Calculated properties

Within DFT (r2SCAN), tin substituting for indium together with added hydrogen near the amorphous HfO₂/amorphous In₃GaZn₂O₈ interface (1.5 Å into the amorphous In3GaZn2O8 from interface 1) (remark: one site in one model; shallow levels aren't counted) is found to have an only stable charge state within the gap of amorphous In₃GaZn₂O₈ of 2 e.
tin substituting for indium together with added hydrogen near the amorphous Al₂O₃/amorphous In₃GaZn₂O₈ interface (6.6 Å into the amorphous In3GaZn2O8 from interface 1) was studied in HISS (remark: one site in one model; shallow levels aren't counted), where its only stable charge state within the gap of amorphous In₃GaZn₂O₈ equals 2 e.